DFT results

tetragonal ZrTiN2 (space group P4/mmm) was studied in r²SCAN (remark: doubtful: it includes the strain energy of another functional's geometry), where its excess enthalpy over a mechanical mixture of Fm-3m TiN and Fm-3m ZrN equals 76.27 meV atom⁻¹.